{"compound": "TaS₂ (tantalum disulphide)", "system": "Bi atom occupying a Ta lattice site in a sheet, substituted fraction x = 1/12", "method": "DFT-r2SCAN", "electronic DOS in a window of about ±0.4 eV centered on the Fermi energy [states/eV per atom]": 0.403}
{"compound": "CoAg", "space_group": "R-3m", "method": "DFT-PBEsol", "electronic DOS in a window of about ±0.4 eV centered on the Fermi energy [states/eV per atom]": 1.127, "electron spin polarization in an energy window around EF [%]": -73.23, "largest on-site spin moment [μ_B]": 1.773}
{"compound": "ZrTiN₂", "space_group": "R3̄m, #166", "system": "vanadium atom occupying a Ti lattice site, V doping level: 25%", "method": "optB88-vdW", "electronic DOS in a window of about ±0.4 eV centered on the Fermi energy [states/eV per atom]": 0.395, "electron spin polarization in an energy window around EF [%]": 0.76, "largest on-site spin moment [μ_B]": 1.085}
{"compound": "Hf3WO8", "space_group": "P-4m2", "method": "r2SCAN+D3(BJ)", "electronic DOS in a window of about ±0.4 eV centered on the Fermi energy [states/eV per atom]": 0.299}
{"compound": "PtPdGeSi", "space_group": "P21/m", "system": "Cu substituting for Pt, 12.5% Cu", "method": "r2SCAN+D3(BJ)-ATM", "electronic DOS in a window of about ±0.4 eV centered on the Fermi energy [states/eV per atom]": 0.279}
{"compound": "Co₂NiSi₆", "space_group": "C2/m, #12", "system": "neutral O interstitial, calculated in a cell of 36 atoms", "method": "DFT (LDA)", "electronic DOS in a window of about ±0.4 eV centered on the Fermi energy [states/eV per atom]": 0.217}
{"compound": "CsCu4As3", "space_group": "P4/mmm", "system": "Sn substituting for As (8-fold site), 1 in 12", "method": "DFT-PBE", "electronic DOS in a window of about ±0.4 eV centered on the Fermi energy [states/eV per atom]": 0.458}
{"compound": "TiP-type hafnium monophosphide", "space_group": "P6₃/mmc, #194", "method": "r2SCAN+D3(BJ)-ATM+SOC", "electronic DOS in a window of about ±0.4 eV centered on the Fermi energy [states/eV per atom]": 0.267}